First-principles data

Crystal	Space group	Case	Method	Remark	Result
SnV₃Ge₄	P4̄3m	-	PBEsol	-	E_f 0.80 eV/atom
HfTi₅C₃N₃	Pm	-	PBE	-	length of lattice vector a 5.332 Å; lattice parameter b 3.076 Å; length of lattice vector c 7.528 Å; volumetric mass density 6.670 g cm⁻³; average nearest-neighbor distance ⟨dNN⟩ 2.141 Å; conventional-cell β 90.12 deg
ZrMoO₄	P2₁	-	PBEsol	-	E_f -2.63 eV/atom
Na₃TaNb₂O₉	P3̄m1	under biaxial strain of +3% in the (0001) plane, other dimensions fixed	vdW-DF-C09	-	calculated energy band gap 1.48 eV
L10 MgIn	-	+2% biaxial strain parallel to (110)	AM05	-	density of states within about 0.2 eV of the Fermi energy 0.406 states/eV per atom; average electron speed at the Fermi level 12.77 10⁵ m/s; energy difference ΔE with respect to the unstrained lattice 5.412 meV atom⁻¹; avg. in-plane stress (+ = tension) 1.756 GPa
GeSc₂Se₂Te₂	-	2D sheet	PW91	doubtful: the gap is so narrow that the bands may be crossed or inverted	calculated energy band gap 0.09 eV
MgSn₃O₄	P4mm	-	rVV10	-	directionally averaged hole effective mass (harmonic mean) 1.016 m₀; second-order elastic constant C11 98.11 GPa; second-order elastic constant C12 76.04 GPa; second-order elastic constant C13 13.57 GPa; second-order elastic constant C33 21.01 GPa
fluorite hafnium dioxide	-	-	PBE	-	electron band mass 0.83 m₀